Computed values

| Crystal | Symmetry | Functional | Lowest optical phonon frequency at Γ (imaginary shown as negative) [cm^-1] |
|---|---|---|---|
| tetragonal BeZn4Se5 | No. 119 | PBE | 54.85 |
| hexagonal CoAgCu2 | No. 187 | MACE-MPA-0 (machine-learned potential) | 53.99 |
| rhombohedral Ga2CO | No. 160 | SevenNet-l3i5 (machine-learned potential) | 109.2 |
| monoclinic TiPdSi2 | No. 11 | PET-MAD-S 1.6 (machine-learned potential) | 74.93 |
| Li2ReCl6 | R-3 | MACE-MPA-0+D3(BJ) (machine-learned potential) | 92.40 |
| monoclinic Be3Zn3S4Se2 | No. 8 | SevenNet-0 (machine-learned potential) | 86.79 |
| tetragonal BaSrHf2O6 | No. 121 | PBE | 16.52 |
| tetragonal SrCaPCl | No. 123 | MACE-MPA-0+D3(BJ) (machine-learned potential) | 87.89 |
| trigonal ordered SnSe0.25S1.75 | No. 156 | PBE+D3 | 69.05 |
| tetragonal IrCuAl4 | No. 97 | PBE | 123.9 |
| rhombohedral Li2GeWO6 | No. 148 | PET-OMAD-S (machine-learned potential) | -112.0 |
| monoclinic SbNbSe4 | No. 10 | PBE+D3(BJ) | -37.57 |
| rhombohedral ordered Sc0.5In0.5N | No. 166 | MACE-MPA-0 (machine-learned potential) | 93.11 |
| orthorhombic GeSi2C2Sn | No. 44 | PBEsol | 90.83 |
| tetragonal YCuAsP | No. 129 | PET-OMAD-S (machine-learned potential) | 66.28 |
| monoclinic W2Cr5 | No. 12 | SevenNet-0 (machine-learned potential) | 50.62 |
| orthorhombic Sb2SSeI2 | No. 26 | MACE-MPA-0+D3(BJ) (machine-learned potential) | 23.49 |
| orthorhombic ordered W0.75Mo0.25Si2 | No. 71 | PET-MAD-S 1.6 (machine-learned potential) | 167.7 |
| TiVMnFe | P4mm | PBEsol | 162.8 |
| rhombohedral BiSbSe3 | No. 160 | PBE+D3(BJ) | 48.62 |
| rhombohedral CoAgAs4 | No. 166 | MACE-MPA-0 (machine-learned potential) | -38.28 |
| trigonal TiWC | No. 156 | PET-MAD-S 1.6 (machine-learned potential) | 171.8 |
| monoclinic AlBNAs | No. 8 | PET-MAD-S 1.6 (machine-learned potential) | 161.6 |
| FeCoNi | I4mm | EAM (force field) | 180.4 |
| Cd2ZnTe3 | Cmc21 | bond-order (force field) | 46.16 |
| trigonal PbCdSnTe3 | No. 156 | PBEsol | 51.96 |
| Si3GeSn2 | Imm2 | PBEsol | 56.38 |
| GeBiSbTe4 | R3m | LDA | 36.49 |
| TiCoNi2Si2 | Pmc21 | PET-OMat-S (machine-learned potential) | 100.6 |
| PdPtSbBi | P3m1 | MACE-MPA-0 (machine-learned potential) | 62.58 |
| monoclinic Cd2Hg3Se2Te3 | No. 8 | Stillinger-Weber (force field) | 43.49 |
| monoclinic FeAs4 | No. 15 | PET-OMat-S (machine-learned potential) | 65.35 |